First-principles data

The (100) surface of TaNb6Sb (No. 200) was studied in GGA-PBEsol, where its surface energy equals 2.33 J/m².
The (100) surface of Mg3Hg12FeS16 (No. 217) was studied in r2SCAN+rVV10, where its surface energy equals 0.52 J/m².
Within r²SCAN, the (111) surface of V6NiSi (No. 200) is found to have a surface energy of 2.70 J/m².
Within r2SCAN+rVV10, the (103) surface of LaPdSb2 (No. 129) is found to have a surface energy of 0.96 J/m².
Within r²SCAN, the (001) surface of FeNi2 (I41/amd) is found to have a surface energy of 2.44 J/m².
Within r²SCAN, the (100) surface of HfNb5C4 (No. 12) is found to have a surface energy of 2.26 J/m².
Within r²SCAN, the (11-3) surface of K2Cd2O3 (No. 14) is found to have a surface energy of 0.55 J/m².
Within r²SCAN, the (01-15) surface of ordered Hf0.5Zr1.5C (No. 166) is found to have a surface energy of 1.95 J/m².
Within r²SCAN, the (10-2) surface of MgSi (No. 11) is found to have a surface energy of 0.82 J/m².
The (111) surface of Sr3AuZr4(AsO4)8 (P1) was studied in GGA-PBEsol, where its surface energy equals 0.43 J/m².
Within r²SCAN, the (130) surface of CaTi2O4 (No. 63) is found to have a surface energy of 1.03 J/m².
The (041) surface of NbRhTe5 (No. 63) was studied in r2SCAN+rVV10, where its surface energy equals 0.30 J/m².
The (110) surface of NiZr3N3 (No. 123) (no spin) was studied in r²SCAN, where its surface energy equals 1.66 J/m².
Within r²SCAN, the (11-20) surface of YMg2Au3 (No. 164) is found to have a surface energy of 1.05 J/m².
Within r2SCAN+rVV10, the (110) surface of Ga3Sb(NO2)4(NO3)16 (No. 82) is found to have a surface energy of 0.17 J/m².
Within r2SCAN+rVV10, the (001) surface of NiCd4In7Sn4As16 (No. 82) is found to have a surface energy of 0.80 J/m².